Cs2BeSiO4 (Cmc21), temperature: 300
functional: Boltzmann equation in PET-MAD, on a structure that the potential relaxed and DFT didn't
relative coherence contribution to the lattice thermal conductivity at 300 K (BTE, machine-learned potential): 8 %
relative contribution of four-phonon processes to the scattering of heat-carrying modes at 300 K, from the Boltzmann transport equation with a machine-learned potential: 9 %
Λ at κ_cum/κ_L = 0.5 (MLP-based phonon BTE, 300 K): 5.0 nm

CrVO4-type thallium(III) phosphate, temperature: 300
functional: Boltzmann equation in PET-MAD, on a structure that the potential relaxed and DFT didn't
relative coherence contribution to the lattice thermal conductivity at 300 K (BTE, machine-learned potential): 8 %
relative contribution of four-phonon processes to the scattering of heat-carrying modes at 300 K, from the Boltzmann transport equation with a machine-learned potential: 16 %
Λ at κ_cum/κ_L = 0.5 (MLP-based phonon BTE, 300 K): 10.5 nm